First-principles data

PtZn2Ga (P4/mmm) was studied in PET-MAD-S 1.6 (machine-learned potential), where its formation energy equals -0.33 eV/atom.